Calculated properties

Crystal; Space group; Functional; Remark; ω_max(Γ) [cm-1]
MgHg3Zn4S8; Pm; SevenNet-0 (machine-learned potential); without LO-TO splitting; 328